DFT results

formula, symmetry, case, theory, remark, energy of substitution [eV]
CuBa2O3, #71, "Bi substituting for Cu (BiCu), substitution level 1/5", DFT (PBEsol), -, 0.29
tetradymite-type Sb2SeTe2, #166, "Au substituting for Sb (AuSb), substitution level 1/14", PET-OMat-S (machine-learned potential), doubtful: it includes the strain energy of another functional's geometry, 0.73
L12 TiAl3, Pm-3m, "Bi substituting for Ti, 1 in 8", r2SCAN+SOC, -, 4.79
Ir4NiCuGa2, P4/mmm, "Pt substituting for Ni, 1 in 4", r2SCAN meta-GGA, doubtful, 1.02
Al3TmB4O12, #155, "N substituting for O (NO) (site 1 of 3), substitution level 1/24", HSE06 hybrid DFT, doubtful: it includes the strain energy of another functional's geometry, 4.83
CaMgSc4O8, R3m, "Ag substituting for Ca, 1 in 4", HSE06 hybrid DFT, -, 6.71
Al2GaPt4Y, #166, "Pb substituting for Ga (PbGa), substitution level 1/4", DFT (PBEsol), -, 2.96
BiY2O2, #139, "In substituting for Y (InY), substitution level 1/10", HSE06 hybrid DFT, doubtful: it includes the strain energy of another functional's geometry, 5.35
CuAu14Mg, #123, "Zn substituting for Au (ZnAu) (site 4 of 5), substitution level 1/28", DFT (PBEsol), -, -0.27
ScY2MgC, #123, "Cd substituting for Sc (CdSc), substitution level 1/6", optB88-vdW, doubtful: it includes the strain energy of another functional's geometry, 1.05
Pt3RuY4, #123, "La substituting for Y (LaY) (14-fold site), substitution level 1/16", r2SCAN meta-GGA, -, 0.52
BiCu2Pd9, #123, "Au substituting for Pd (AuPd) (site 2 of 4), substitution level 1/18", SG4, -, -0.12
TiLaGe3, #194, "Y substituting for La (YLa), substitution level 1/6", SevenNet-0 (machine-learned potential), -, 0.57
CuCa2O3, #71, "Cd substituting for Ca (CdCa), substitution level 1/10", HSE06 hybrid DFT, -, 4.23
ordered Mg0.5Hg0.5Te, #156, "Li substituting for Mg (LiMg), substitution level 1/9", DFT-LDA, doubtful: it includes the strain energy of another functional's geometry, 0.75
Al5W, #182, "Fe substituting for Al (FeAl) (site 2 of 3), substitution level 1/40", r2SCAN meta-GGA, doubtful, 0.65